Computed values

When an oxygen atom occupying a carbon lattice site (O_C) (next to 6 V) in C₄V₃Zr (R3̄m, No. 166) (on 1 of 16 sublattice sites) is calculated with r2SCAN meta-GGA, the electronic DOS in a window of about ±0.4 eV centered on the Fermi energy is 0.418 states/eV per atom. When a neutral Y vacancy in YFeGe2 (R-3m) (32-atom cell) is calculated with HSE06 hybrid DFT (remark: not the ground state; doubtful: the run may have ended in a false, metastable or unconverged electronic or spin state), the electronic DOS in a window of about ±0.4 eV centered on the Fermi energy is 0.262 states/eV per atom, the spin polarization around the Fermi energy is -14.14 %, the total spin moment ms of the cell is 18.61 Bohr magnetons and the largest local magnetic moment (spin contribution) is 3.023 Bohr magnetons. When a neutral zinc antisite on the gold site (ZnAu) (15-fold site) in Au₆CaZn₆ (P6/mmm, No. 191) (periodic cell with 39 atoms) is calculated with GGA-PBEsol, the electronic DOS in a window of about ±0.4 eV centered on the Fermi energy is 0.316 states/eV per atom. When a 2D sheet of AlGeTe₃ is calculated with DFT-LDA, the electronic DOS in a window of about ±0.4 eV centered on the Fermi energy is 0.431 states/eV per atom. We ran HSE06 hybrid DFT on a neutral Al-on-Ru antisite (site 2 of 2) in Ru2CoAl3 (P4/nmm) (24-atom cell) and found that its electronic DOS in a window of about ±0.4 eV centered on the Fermi energy is 0.185 states/eV per atom. When a lead atom occupying a silicon lattice site (PbSi) in Ir₂Si (Fm3̄m, No. 225) (on 1 of 8 sublattice sites) is calculated with LDA (VWN), the electronic DOS in a window of about ±0.4 eV centered on the Fermi energy is 0.858 states/eV per atom. We ran TASK on sudovikovite (PtSe₂) and found that its electronic DOS in a window of about ±0.4 eV centered on the Fermi energy is 0.176 states/eV per atom. We ran DFT-LDA on a bismuth atom occupying a tellurium lattice site (BiTe) in HfSe₃TeTi (P3m1, No. 156) (on 1 of 4 sublattice sites) and found that its electronic DOS in a window of about ±0.4 eV centered on the Fermi energy is 0.456 states/eV per atom. When AlHfPd₅ (P4/mmm, No. 123) is calculated with r2SCAN+rVV10 (remark: doubtful), the electronic DOS in a window of about ±0.4 eV centered on the Fermi energy is 0.184 states/eV per atom. When Ca4MgAu (F-43m) is calculated with HSE12, the electronic DOS in a window of about ±0.4 eV centered on the Fermi energy is 0.651 states/eV per atom. When Cu5Si2S7 (P1) is calculated with vdW-DF2, the electronic DOS in a window of about ±0.4 eV centered on the Fermi energy is 0.425 states/eV per atom. We ran SCAN+rVV10 on a lead atom occupying a bismuth lattice site (PbBi) in BiInNi₂O₆ (R3, No. 146) (on 1 of 4 sublattice sites) and found that its electronic DOS in a window of about ±0.4 eV centered on the Fermi energy is 0.249 states/eV per atom, its spin polarization around the Fermi energy is 65.28 %, its total spin moment ms of the cell is 9 Bohr magnetons and its largest local magnetic moment (spin contribution) is 1.416 Bohr magnetons. When Al₄Au₈BaSn₄Sr₃ (I4mm, No. 107) is calculated with SOGGA11 (remark: doubtful), the electronic DOS in a window of about ±0.4 eV centered on the Fermi energy is 0.424 states/eV per atom. We ran r2SCAN meta-GGA on a platinum atom occupying a silver lattice site (PtAg) (6-fold site) in Ag₅La (P6/mmm, No. 191) (on 1 of 30 sublattice sites) and found that its electronic DOS in a window of about ±0.4 eV centered on the Fermi energy is 0.568 states/eV per atom. We ran DFT-LDA on a zinc atom occupying an indium lattice site (ZnIn) (site 1 of 3) in CoIn₆ (P4/mmm, No. 123) (on 1 of 24 sublattice sites) and found that its electronic DOS in a window of about ±0.4 eV centered on the Fermi energy is 0.592 states/eV per atom. When a neutral Ag-on-Si antisite in La2Ag2SiSn (P3m1) (24-atom cell) is calculated with HISS (remark: doubtful: the cells may differ in a second way, such as a distortion that only some of them made, so their differences needn't come from the stated change), the electronic DOS in a window of about ±0.4 eV centered on the Fermi energy is 0.313 states/eV per atom.